Q: What does PET-MAD-S 1.6 (machine-learned potential) give for InYPo₂ in R3̄m?
A: The lowest zone-center optical phonon frequency (negative if imaginary) is 41.69 cm^-1.